Within r2SCANh, a nitrogen-on-oxygen substitution (site 8 of 10) in ordered Ta₁.₅Nb₀.₅O₅ in Pm, #6 (10% N) (remark: doubtful) is found to have a computed largest gap near E_F of 1.288 eV, a net spin magnetic moment per cell of 1 μ_B and a maximum local spin moment of 0.571 μ_B.
A (0 1 0) slab of AgAlSSe in Cc, #9 (4.2 Å film) was studied in PBE+D3(BJ) (remark: doubtful: it includes the strain energy of another functional's geometry), where its surface energy per unit area equals 0.5 J m⁻².
Within rev-vdW-DF2, a vanadium-on-tantalum substitution in WTaTe₄ in P-6m2, #187 (1 in 4) is found to have a lattice constant a of 3.594 angstrom, a c lattice constant of 13.98 angstrom, an average distance from the impurity site to the 6 nearest atoms of 2.750 angstrom and a lattice volume change on a per-atom basis of -0.514 %.
Within PET-OMat-S+D3(BJ) (machine-learned potential), InGaAlSbAs2 in Pm is found to have a polycrystalline longitudinal sound velocity of 4.378 km/s, a transverse elastic wave velocity in the polycrystal of 2.419 km/s and an elastic-constant Debye temperature T_D of 268.5 K.
A (1 1 0) slab of ordered GaSe₀.₅S₀.₅ in Pmn2₁, #31 (10.4 Å film) was studied in r²SCAN, where its mean nearest-neighbor separation equals 2.330 angstrom, its distance between the top and bottom atomic planes of the slab equals 9.897 angstrom and its smallest interatomic separation equals 2.202 angstrom.
Within GGA-PBE, In3AlP4 in Pmm2 is found to have an E_f of -0.3 eV per atom.
Within r²SCAN, ordered PbZr₀.₅Hf₀.₅O₃ in R3m, #160 is found to have a lattice constant a of 5.867 angstrom, a c lattice constant of 14.57 angstrom, a crystallographic density D_x of 8.943 g cm⁻³, a mean nearest-neighbor separation of 2.112 angstrom and a mean interatomic distance between lead and its 3 nearest neighbouring atoms of 2.440 angstrom.
A tin-on-aluminum substitution in PtCuAl₄ in I422, #97 (1 in 16) was studied in GGA-PBE, where its lattice constant a equals 6.175 angstrom, its c lattice constant equals 5.035 angstrom, its average distance from the impurity site to the 15 nearest atoms equals 3.078 angstrom and its lattice volume change on a per-atom basis equals 2.132 %.
Within GGA-PBEsol, an arsenic-on-tellurium substitution in cinnabar CdTe in P3₁21, #152 (1 in 12) is found to have a lattice constant a of 4.517 angstrom, a c lattice constant of 10.07 angstrom, an average distance from the impurity site to the 4 nearest atoms of 2.592 angstrom and a lattice volume change on a per-atom basis of -1.958 %.
The (100) surface of TiAl2 in Cmmm (7.9 Å film) was studied in GGA-PBE, where its computed band gap equals 0.0 eV.
Within rSCAN, a thin (100)-oriented layer of TiGeSb (about 7 Å thick) is found to have a near-Fermi-level density of states (DOS, window half-width ≈ 0.2 eV) of 0.676 states/eV per atom.
A neutral sulfur monovacancy (site 3 of 5) in a sheet of ordered Sc₂Se₀.₅S₂.₅ (30-atom cell) was studied in optB88-vdW, where its computed largest gap near E_F equals 1.344 eV and its computed HOMO-LUMO energy gap ΔE_HL equals 0.110 eV.
Within GGA-PBEsol, a neutral magnesium monovacancy in MgSiO₃ in C2/m, #12 (30-atom cell, from the pure elements) is found to have an E_form of 7.8 eV.
Within GGA-PBE, a thin (110)-oriented layer of AlSb (about 13 Å thick, with P for the outermost Sb) is found to have a computed band gap of 0.6 eV.
The (001) surface of Ruddlesden-Popper Ba2PbO4 in I4/mmm (13.3 Å film) was studied in GGA-PBEsol, where its ionization energy equals 4.1 eV.
A neutral beryllium monovacancy in Be₂YNbSi₂ in P-3m1, #164 (24-atom cell) was studied in GGA-PBEsol, where its near-Fermi-level density of states (DOS, window half-width ≈ 0.4 eV) equals 0.284 states/eV per atom.